Computed values

r2SCAN meta-GGA run on low-density a-InGaZnO4 model with ρ = 5.53 g·cm⁻³, In atom (bonded to 5 O; 3.81 Å from the defect) at interstitial H (charge -1; as H on metal; nearest metals In at 2.0 Å, In at 2.0 Å, Zn at 2.4 Å, Zn at 2.9 Å and In at 3.1 Å) (remark: not checked against measurements; a learned potential made the glass; usually not the lowest form at this charge; without the cell's charged background, about 0.2 eV higher per unit of positive charge; with the core hole its sign may differ) finished: In 1s BE shift (initial state only) vs. mean In BE of the defect-free film = -0.34 eV, ΔE_B(In 1s, initial state) with respect to the same site in the defect-free cell = -0.10 eV
r2SCAN meta-GGA run on amorphous In-Ga-Zn oxide (In:Ga:Zn = 3:1:2), In atom (bonded to 5 O; 2.83 Å from the defect) at interstitial H (charge -1; as H on metal; nearest metals Zn at 1.7 Å, In at 1.9 Å, In at 2.8 Å, Zn at 3.0 Å and Zn at 3.2 Å) (remark: not checked against measurements; a learned potential made the glass; usually not the lowest form at this charge; includes a lasting rearrangement of the glass; without the cell's charged background, about 0.2 eV higher per unit of positive charge; with the core hole its sign may differ) finished: In 1s BE shift (initial state only) vs. mean In BE of the defect-free film = -0.18 eV, ΔE_B(In 1s, initial state) with respect to the same site in the defect-free cell = 0.04 eV
r2SCAN meta-GGA run on amorphous InGaZnO_x (In/Ga/Zn molar ratio 10/1/1), In atom (bonded to 6 O; 2.65 Å from the defect) at interstitial H (charge -1; as a hydroxyl; nearest metals In at 2.4 Å, In at 2.5 Å, In at 2.6 Å, In at 2.9 Å and In at 3.1 Å) (remark: not checked against measurements; a learned potential made the glass; it may ionize in a larger cell; metals trap two of the electrons, and in HSE06 such forms are almost never as stable as charge +1; without the cell's charged background, about 0.2 eV higher per unit of positive charge; with the core hole its sign may differ) finished: In 1s BE shift (initial state only) vs. mean In BE of the defect-free film = 0.02 eV, ΔE_B(In 1s, initial state) with respect to the same site in the defect-free cell = 0.29 eV
r2SCAN meta-GGA run on amorphous InGaZnO_x (In/Ga/Zn molar ratio 1/1/2), In atom (bonded to 5 O; 2.87 Å from the defect) at an O vacancy holding two H (charge +2; as one H on metal and a hydroxyl; the missing O was bonded to 3 In and 1 Zn; nearest metals Zn at 1.9 Å, In at 2.0 Å, In at 2.3 Å, In at 2.9 Å and Zn at 3.7 Å) (remark: not checked against measurements; a learned potential made the glass; without the cell's charged background, about 0.2 eV higher per unit of positive charge; with the core hole its sign may differ) finished: In 1s BE shift (initial state only) vs. mean In BE of the defect-free film = 0.50 eV, ΔE_B(In 1s, initial state) with respect to the same site in the defect-free cell = 0.09 eV